Q: What does r2SCAN+rVV10 shifted to the HSE06 gap give for C12H20N6O2 (P-1)?
A: The long-wavelength refractive index is 1.65, the high-frequency dielectric constant is 2.73, the real refractive index (589 nm) is 1.67, the static electronic birefringence is 0.204, the birefringence value (Δn) at λ = 589 nm is 0.217 and the Abbe number is 48.

Q: What does r2SCAN shifted to the HSE06 gap give for Ra2PuO2(PO4)2 (C2/m)?
A: The long-wavelength refractive index is 1.77, the high-frequency dielectric constant is 3.12, the real refractive index (589 nm) is 1.81, the static electronic birefringence is 0.085, the birefringence value (Δn) at λ = 589 nm is 0.078 and the Abbe number is 21.

Task: estimate the r2SCAN shifted to the HSE06 gap result for Am(IO3)3 (P21/c).
Answer: long-wavelength refractive index 1.89, high-frequency dielectric constant 3.57, real refractive index (589 nm) 1.92, static electronic birefringence 0.086, birefringence value (Δn) at λ = 589 nm 0.092 and Abbe number 39

Q: What does r2SCAN shifted to the HSE06 gap give for GdCrS3 (Pnma)?
A: The long-wavelength refractive index is 3.11, the high-frequency dielectric constant is 9.67, the real refractive index (589 nm) is 3.84, the static electronic birefringence is 0.207, the birefringence value (Δn) at λ = 589 nm is 0.609 and the photon energy at which the direct absorption coefficient reaches 1 μm⁻¹ is 1.78 eV.

Q: What does r2SCAN+rVV10 shifted to the HSE06 gap give for C9H11Cl3N6Pt (P21/m)?
A: The long-wavelength refractive index is 1.83, the high-frequency dielectric constant is 3.35, the real refractive index (589 nm) is 1.87, the static electronic birefringence is 0.121, the birefringence value (Δn) at λ = 589 nm is 0.131 and the Abbe number is 25.

Task: estimate the r2SCAN+rVV10 shifted to the HSE06 gap result for SbNS2Cl6 (Immm).
Answer: long-wavelength refractive index 2.11, high-frequency dielectric constant 4.44, real refractive index (589 nm) 2.28, static electronic birefringence 0.701, birefringence value (Δn) at λ = 589 nm 0.979 and photon energy at which the direct absorption coefficient reaches 1 μm⁻¹ 3.08 eV

Task: estimate the r2SCAN+rVV10 shifted to the HSE06 gap result for C20H13IO2S (P-1).
Answer: long-wavelength refractive index 1.91, high-frequency dielectric constant 3.64, real refractive index (589 nm) 1.99, static electronic birefringence 0.309, birefringence value (Δn) at λ = 589 nm 0.388 and Abbe number 14

Task: estimate the r2SCAN shifted to the HSE06 gap result for KNO2 (P21/c).
Answer: long-wavelength refractive index 1.50, high-frequency dielectric constant 2.24, real refractive index (589 nm) 1.51, static electronic birefringence 0.255, birefringence value (Δn) at λ = 589 nm 0.273 and Abbe number 40
Experimentally, KNO2 (R-3m) has a refractive index of 1.466 (at 589 nm, in the basal plane).

Task: estimate the r2SCAN+U shifted to the HSE06 gap result for FeCr2TiO6 (P1).
Answer: long-wavelength refractive index 2.36, high-frequency dielectric constant 5.56, real refractive index (589 nm) 2.55, static electronic birefringence 0.077, birefringence value (Δn) at λ = 589 nm 0.197 and photon energy at which the direct absorption coefficient reaches 1 μm⁻¹ 2.23 eV

Task: estimate the r2SCAN+rVV10 shifted to the HSE06 gap result for Na3Pm2AcS6 (C2/m).
Answer: long-wavelength refractive index 2.22, high-frequency dielectric constant 4.92, real refractive index (589 nm) 2.33, static electronic birefringence 0.109, birefringence value (Δn) at λ = 589 nm 0.130 and Abbe number 15

Q: What does r2SCAN shifted to the HSE06 gap give for BaBi2Ga2O7 (C2)?
A: The long-wavelength refractive index is 1.93, the high-frequency dielectric constant is 3.73, the real refractive index (589 nm) is 1.99, the static electronic birefringence is 0.083, the birefringence value (Δn) at λ = 589 nm is 0.098 and the Abbe number is 23.

Task: estimate the r2SCAN shifted to the HSE06 gap result for La2ZnHfO6 (R-3).
Answer: long-wavelength refractive index 2.04, high-frequency dielectric constant 4.15, real refractive index (589 nm) 2.07, static electronic birefringence 0.083, birefringence value (Δn) at λ = 589 nm 0.087 and Abbe number 46